DFT results

Formula	Space group	Theory	Remark	Result
monoclinic CsK2Na2H5	C2/m	GGA-PBEsol	without LO-TO splitting	maximum zone-center phonon frequency (no LO-TO splitting) 777 1/cm
monoclinic VW2S4	C2/m	WC	doubtful: it includes the strain energy of another functional's geometry	ΔHf -0.80 eV atom⁻¹